Simulation summary

An In atom (bonded to 5 O at 2.03 to 2.25 Å) in underdense amorphous InGaZnO4 of density 5.24 g/cm³ (defect-free, quenched sample 7) was studied in r2SCAN with semicore states (remark: such values missed their lab check, which had only other elements; a learned potential made the glass), where its nuclear quadrupole interaction constant C_Q(¹¹⁵In) equals -284 MHz.